Simulation summary

Al$_x$Rh$_{1-x}$P (x = 0.733) [F$\bar{4}$3m, No. 216], random-alloy phase / r²SCAN / ΔH$_f$: -0.54 eV atom⁻¹
CrRhAs [P-62m] / r²SCAN / ΔH$_f$: -0.43 eV atom⁻¹
Zn$_x$Pb$_{1-x}$Se (x = 0.943) [F$\bar{4}$3m, No. 216], random-alloy phase / r²SCAN / ΔH$_f$: -0.80 eV atom⁻¹
ScZr4Se8 [R-3m] / r²SCAN / ΔH$_f$: -1.66 eV atom⁻¹
tetragonal PbTe$_3$ [P4/mmm, No. 123] / r2SCAN+rVV10 / ΔH$_f$: -0.18 eV atom⁻¹
ZrRh$_x$Co$_{1-x}$P (x = 0.5) [Pnma, No. 62], random-alloy phase / r²SCAN / ΔH$_f$: -1.25 eV atom⁻¹
monoclinic MnNb$_2$S$_6$ [C2/m, No. 12] / r2SCAN+rVV10 / ΔH$_f$: -1.03 eV atom⁻¹
SrW$_x$Mo$_{1-x}$O$_4$ (x = 0.65) [I4$_1$/a, No. 88], random-alloy phase / r²SCAN / ΔH$_f$: -2.85 eV atom⁻¹
Ru$_{1-x}$Re$_x$ (x = 0.5) [P6$_3$/mmc, No. 194], random-alloy phase / r²SCAN / ΔH$_f$: -0.07 eV atom⁻¹
Cu2Hg0.25Mn0.75SnS4 [I-42m], random alloy / r²SCAN / ΔH$_f$: -0.55 eV atom⁻¹
hexagonal Zr$_4$SiC$_3$ [P6$_3$/mmc, No. 194] / r²SCAN / ΔH$_f$: -0.94 eV atom⁻¹
Sr$_3$VPO$_8$ [R$\bar{3}$m, No. 166], random-alloy phase / r²SCAN / ΔH$_f$: -3.14 eV atom⁻¹
Gd$_3$Bi$_{0.5}$Sb$_{0.5}$O$_3$ [C2/m, No. 12], random-alloy phase / r²SCAN / ΔH$_f$: -3.00 eV atom⁻¹
Al$_x$Mo$_{1-x}$P (x = 0.938) [F$\bar{4}$3m, No. 216], random-alloy phase / r²SCAN / ΔH$_f$: -0.65 eV atom⁻¹
HgCdTe2 [P-4m2] / r2SCAN+rVV10 / ΔH$_f$: -0.33 eV atom⁻¹
CuPt-ordered Ga2AsP [R3m] / r²SCAN / ΔH$_f$: -0.48 eV atom⁻¹